{"compound": "gaseous Sb(CF3)3", "system": "name: tris(trifluoromethyl)antimony", "method": "G0W0@ωB97X-D3(BJ)//ωB97X-D3(BJ)", "remark": "not checked against measurements", "binding energy of occupied level 2 (counted from the highest, with levels of like energy grouped) [eV]": 12.3, "binding energy of occupied level 3 (counted from the highest, with levels of like energy grouped) [eV]": 15.6, "binding energy of occupied level 4 (counted from the highest, with levels of like energy grouped) [eV]": 16.1, "binding energy of occupied level 5 (counted from the highest, with levels of like energy grouped) [eV]": 16.4, "binding energy of occupied level 6 (counted from the highest, with levels of like energy grouped) [eV]": 17.1, "binding energy of occupied level 7 (counted from the highest, with levels of like energy grouped) [eV]": 17.2}
{"compound": "gaseous Ga(SH)3", "system": "name: tris(sulfanyl)gallium", "method": "G0W0@ωB97X-D3(BJ)//ωB97X-D3(BJ)", "remark": "not checked against measurements", "binding energy of occupied level 2 (counted from the highest, with levels of like energy grouped) [eV]": 11.0, "binding energy of occupied level 3 (counted from the highest, with levels of like energy grouped) [eV]": 11.2, "binding energy of occupied level 4 (counted from the highest, with levels of like energy grouped) [eV]": 13.1, "binding energy of occupied level 5 (counted from the highest, with levels of like energy grouped) [eV]": 14.5, "binding energy of occupied level 6 (counted from the highest, with levels of like energy grouped) [eV]": 15.4, "binding energy of occupied level 7 (counted from the highest, with levels of like energy grouped) [eV]": 22.4}
{"compound": "gaseous GaHI2", "system": "name: hydridodiiodogallium", "method": "G0W0@ωB97X-D3(BJ)//ωB97X-D3(BJ)", "remark": "not checked against measurements", "binding energy of occupied level 2 (counted from the highest, with levels of like energy grouped) [eV]": 10.0, "binding energy of occupied level 3 (counted from the highest, with levels of like energy grouped) [eV]": 10.1, "binding energy of occupied level 4 (counted from the highest, with levels of like energy grouped) [eV]": 10.6, "binding energy of occupied level 5 (counted from the highest, with levels of like energy grouped) [eV]": 11.4, "binding energy of occupied level 6 (counted from the highest, with levels of like energy grouped) [eV]": 12.0, "binding energy of occupied level 7 (counted from the highest, with levels of like energy grouped) [eV]": 15.3}
{"compound": "gaseous Ga(OAc)", "system": "name: (acetato)gallium", "method": "G0W0@ωB97X-D3(BJ)//ωB97X-D3(BJ)", "remark": "not checked against measurements", "binding energy of occupied level 2 (counted from the highest, with levels of like energy grouped) [eV]": 11.1, "binding energy of occupied level 3 (counted from the highest, with levels of like energy grouped) [eV]": 13.2, "binding energy of occupied level 4 (counted from the highest, with levels of like energy grouped) [eV]": 13.9, "binding energy of occupied level 5 (counted from the highest, with levels of like energy grouped) [eV]": 14.5, "binding energy of occupied level 6 (counted from the highest, with levels of like energy grouped) [eV]": 16.0, "binding energy of occupied level 7 (counted from the highest, with levels of like energy grouped) [eV]": 16.2}